Crystal  Space group  System  Theory  Remark  log σ_ion (or upper bound) for O at T = 1200 K and 2% O-site vacancy concentration [log₁₀ of S/cm]
NbBiBa2O6  R-3  element: O, temperature: 1200, vacancies: 2  PET-MAD corrected by r²SCAN, by classical dynamics  an upper limit  -2.96